Q: What does PBEsol give for a neutral Ag-on-Rb antisite in RbKAgP (Amm2) (32-atom cell, from the pure elements)?
A: The formation energy E_f is 1.25 eV.

Q: What does PET-MAD-S 1.6 (machine-learned potential) give for the neutral Sb vacancy in RuSbP (Pmn2₁, no. 31) (24-atom supercell, referenced to the pure elements)?
A: The formation energy E_f is 2.04 eV.

Q: What does PET-MAD-S 1.6 (machine-learned potential) give for a neutral In self-interstitial in In₈AgCa₂ (P4/mmm, no. 123) (44-atom supercell, referenced to the pure elements)?
A: The formation energy E_f is -0.37 eV.

Q: What does HSE06 give for a neutral Cd self-interstitial in Cd₂Cs₂SPo₂ (C2/m, no. 12) (28-atom supercell, referenced to the pure elements) (remark: doubtful: it includes the strain energy of another functional's geometry)?
A: The formation energy E_f is 1.38 eV.

Task: estimate the PBEsol result for a neutral Pd antisite on the Nb site in Pd₉Cr₂Nb (P4/mmm, no. 123) (48-atom supercell, referenced to the pure elements).
Answer: formation energy E_f 1.78 eV

Q: What does optB88-vdW give for the neutral Nb vacancy in W₃NbS₆Se₂ (P3m1, no. 156) (48-atom supercell, referenced to the pure elements) (remark: doubtful: it includes the strain energy of another functional's geometry)?
A: The formation energy E_f is 5.25 eV.

Task: estimate the r2SCAN result for a neutral Se self-interstitial in In₂CuAgSe₂Te₂ (C2, no. 5) (32-atom supercell, referenced to the pure elements).
Answer: formation energy E_f 1.16 eV

Q: What does r2SCAN give for a neutral Se antisite on the Ga site in GaYSe₂ (R-3m, no. 166) (28-atom supercell, referenced to the pure elements)?
A: The formation energy E_f is 2.51 eV.